Ba3Ag2Sn2 (space group C2/m, monoclinic), (010) facet, 9.9 Å film / mBEEF (remark: doubtful: it includes the strain energy of another functional's geometry) / surface energy σ 0.6 J/m2
InAl2As2Sb (space group I-4m2, tetragonal), (100) facet, 6.3 Å film / HSE03 (remark: doubtful: it includes the strain energy of another functional's geometry) / surface energy σ 0.7 J/m2
ZrNb2MoN4 (space group P3m1, trigonal), (11-20) facet, 7.5 Å film / optPBE-vdW (remark: doubtful: it includes the strain energy of another functional's geometry) / surface energy σ 2.2 J/m2
Co2SnGe (space group P2_1/c, monoclinic), (001) facet, 13.4 Å film / r2SCAN meta-GGA / surface energy σ 2.1 J/m2
Sc2Pd2Sn (space group R-3m, rhombohedral), (0001) facet, 14.7 Å film / rMS-RPBEl (remark: doubtful: it includes the strain energy of another functional's geometry) / surface energy σ 1.3 J/m2
ZrPd2In (space group Fm-3m, cubic), (110) facet, 6.9 Å film / PET-OMAD-S (machine-learned potential) / surface energy σ 1.4 J/m2
AuCu3Al2 (space group I4_1/amd, tetragonal), (001) facet, 17.2 Å film / BEEF-vdW (remark: doubtful: it includes the strain energy of another functional's geometry) / surface energy σ 1.6 J/m2
CaPdBi (space group Pnma, orthorhombic), (100) facet, 14.8 Å film / HSE06 hybrid DFT (remark: doubtful: it includes the strain energy of another functional's geometry) / surface energy σ 0.8 J/m2
lead metastannate (PbSnO3) (space group R-3, rhombohedral), (11-20) facet, 5.5 Å film / r2SCAN meta-GGA / surface energy σ 0.8 J/m2
anhydrous magnesium sulfate (MgSO4) (space group I4_1/amd, tetragonal), (110) facet, 7.0 Å film / r2SCAN+rVV10 / surface energy σ 0.7 J/m2
Ca2YZn3 (space group P4/mmm, tetragonal), (110) facet, 7.6 Å film / r2SCAN meta-GGA / surface energy σ 0.9 J/m2
AgIn5 (space group P4/mmm), (110) surface, 4.6 Å film / DFT-LDA (remark: doubtful: it includes the strain energy of another functional's geometry) / surface energy σ 0.7 J/m2